Calculated properties

PBEsol+D3 gives BeZn2CdSeTe3 in Pm (8 GPa) an atomic volume of 22.9 Å3/atom.
r2SCAN+D3(BJ) predicts that HgAlSI in P3m1 has an atomic volume of 29.2 Å3/atom.
r2SCAN+SOC predicts that Al6GaP3As4 in R3m has an atomic volume of 21.8 Å3/atom.
HSE06 hybrid DFT gives Ba2IrZnN in P4/mmm (ε_[110] = -2%, uniaxial) an atomic volume of 25.2 Å3/atom.